formula  space group  theory  computed bandgap energy [eV]
ordered PbGe₀.₅Sn₀.₅  #166  HISS  0.00